Calculated properties

* amorphous indium zinc oxide with an atomic In:Zn ratio of 5:1, O atom (bonded to 4 In at 2.17 to 2.30 Å), pristine, quenched model 6: HSE06 on r2SCAN geometries (remark: such values missed their lab check; a learned potential made the glass) ¹⁷O quadrupole coupling C_Q (eQV_zz/h) 3.71 MHz
* one adsorbed Mn atom on a (110)-oriented Mo substrate compressed by 3% along both in-plane directions: transition-state theory on RPBE with r2SCAN+rVV10's prefactor (remark: not checked against measurements) hop frequency per pathway in the easiest direction at 25 °C 1.3e+08 s⁻¹, hop frequency per pathway in the easiest direction at 100 °C 9.2e+08 s⁻¹, hop frequency per pathway in the easiest direction at 250 °C 8.6e+09 s⁻¹, hop frequency per pathway in the easiest direction at 400 °C 2.9e+10 s⁻¹
* amorphous La2O3, reaction La-O + CH3OH → La-OCH3 + H-O of one molecule with one La-O bond, at one 2.41 Å bond picked as typical, with the attacked La bonded to 6 O, and the leaving O to 4 La at angles of 95°, 98° and 110° to the bond: r2SCAN on r2SCAN+rVV10 geometries (remark: the same calculation in r2SCAN+rVV10 missed its lab check on reaction energies; a learned potential made the glass; other bonds change too; the search is unsure in glasses with a metal; the molecule falls apart with no barrier; the attacked bond doesn't fully break; the search may have missed a lower form) net reaction energy E_rxn (reference: molecule in vacuum and empty glass matrix, negative values favorable) 1.08 eV
* β-Ga₂O₃ (space group C2/m), substitutional Hf impurity at the Ga site complexed with a vacant Ga site (HfGa–VGa), charge -1, spin 1/2, on the Ga site with 4 O at a mean 1.84 Å and the Ga site with 4 O at a mean 1.84 Å, about Cs symmetry, nucleus: Ga with 4 O at 1.83 to 1.86 Å, 4.28 Å from the atom with the most spin: hybrid DFT (HSE06) (remark: this charge is never the stable one; the isotropic part lacks core polarization) smallest-magnitude principal value of the ⁶⁹Ga hyperfine tensor -3.85 MHz, intermediate-magnitude principal value of the ⁶⁹Ga hyperfine tensor -4.68 MHz, gallium-69 hyperfine parameter along the principal axis of strongest coupling -4.80 MHz
* formation of Mo(PF₃)* and N* from MoN(PF₃)* on the Mo/N-terminated β-Mo₂N(001) slab: harmonic transition-state theory on rev-vdW-DF2 (remark: this method missed its lab check on barriers; a ligand is bound by another atom than usual) lg(k_fwd/s⁻¹) at 200 °C 3.8, lg(k_fwd/s⁻¹) at 300 °C 5.3, lg(k_fwd/s⁻¹) at 400 °C 6.4
* BN (space group F4̄3m), substitutional Be impurity at the B site complexed with a vacant N site (BeB–VN), charge -1, spin 1/2, about Cs symmetry, nucleus: B with 4 N at 1.56 to 1.57 Å, 2.5 Å from the atom with the most spin: hybrid DFT (HSE06) (remark: in a test radical the isotropic part was over 25% off the all-electron value) boron-11 hyperfine tensor eigenvalue closest to zero 10.9 MHz, principal ¹¹B hyperfine coupling constant with the second-largest absolute value 11.6 MHz, largest-magnitude principal value of the ¹¹B hyperfine tensor 14.8 MHz, core-polarization correction to the ¹¹B Fermi-contact hyperfine coupling -0.89 MHz
* SiH₂I₂* dissociation to SiHI₂* + H* on the Ru/Si termination of CsCl-type RuSi(110), Cl-precovered at 7.2 nm⁻², supercell area of 0.97 nm²: optB88-vdW//rev-vdW-DF2 (remark: the same calculation in rev-vdW-DF2 missed its lab check on clean surfaces' barriers; the layer rearranges into a higher form than its reference, and a lower one may exist; an adsorbed state may be short-lived; the surface itself rearranges) transition-state energy relative to the adsorbed reactant 1.10 eV
* lateral Pt transport along the coincidence interface of the (111) face of Cu with the Si-terminated (111) face of 3C-SiC, 13:9 surface unit cells, twist angle 13.9°, in-plane strain in SiC of -1.4% and -1.4%: DFT (r2SCAN) (remark: this method missed its lab check; an idealized interface) energy of substitutional Pt relative to the lowest-energy Pt configuration there 0.00 eV, relative energy of the substitutional Pt–vacancy pair on Cu sites, referenced to the most stable Pt state there 1.00 eV
* CpH adsorbed on Al-terminated D023-ZrAl3(110): rev-vdW-DF2 (remark: this method missed its lab check) adsorption energy (negative values indicate binding) -1.19 eV, formation energy referenced to gas-phase CH₄ and H₂ 4.81 eV
* layer of O adatoms on Ru(101̄1), 10.6 O atoms per nm²: RPBE on rescaled rev-vdW-DF2 geometries (remark: the same calculation in rev-vdW-DF2 missed its lab check on pure metals) average adsorption energy per O atom relative to H₂O(g) − H₂(g), negative if exothermic 0.22 eV
* orthorhombic antipolar HfO₂ (space group No. 61, Pbca) containing lanthanum on 6.25% of its cation sites and charge-balancing oxygen vacancies on 1.56% of its O sites, coherent with the (111) plane of the polar phase at +3% biaxial strain, in its own most stable orientation, one SQS supercell (Hf₃₀La₂O₆₃): HSE06 on r2SCAN+rVV10 geometries (remark: not checked against measurements) energy relative to the polar orthorhombic Pca2_1 film -9.1 meV per formula unit
* amorphous indium gallium oxide with an atomic In:Ga ratio of 2:1, O atom (bonded to 4 In; 2.56 Å from the defect) at interstitial H (charge +1; as a hydroxyl; nearest metals In at 2.5 Å, In at 2.7 Å, In at 2.7 Å, In at 2.8 Å and In at 2.9 Å): DFT (r2SCAN) (remark: such values missed their lab check; a learned potential made the glass) ¹⁷O quadrupole coupling C_Q (eQV_zz/h) -2.14 MHz, η_Q 0.74